First-principles data

L12 Pd₃Ag(111) surface, d_slab = 9.0 Å; hybrid DFT (HSE06) (remark: doubtful: it includes the strain energy of another functional's geometry); surface energy: 1.2 J/m²
In₄P₃As(112̄0) surface (space group #160), d_slab = 6.3 Å; r2SCAN+D4 (remark: doubtful: it includes the strain energy of another functional's geometry); surface energy: 0.8 J/m²
Ti₄SbN₂S(112̄0) surface (space group #187), d_slab = 4.8 Å; PET-MAD-S 1.6 (machine-learned potential); surface energy: 1.7 J/m²
Li2TiO3 (space group C2/c), (010) surface, 12.8 Å film; DFT (r2SCAN); surface energy: 2.3 J/m²
AlB3As4 (space group R3m), (11-20) surface, 5.2 Å film; SG4 (remark: doubtful: it includes the strain energy of another functional's geometry); surface energy: 1.1 J/m²
MoIr₅(010) surface (space group #12), d_slab = 3.8 Å; DFT (PBEsol); surface energy: 3.4 J/m²
BaVAsO₆(112̄0) surface (space group #149), d_slab = 10.0 Å; DFT (PBEsol); surface energy: 0.3 J/m²
TiWO5 (space group Cm), (010) surface, 7.6 Å film; PET-OMat-S (machine-learned potential); surface energy: 0.5 J/m²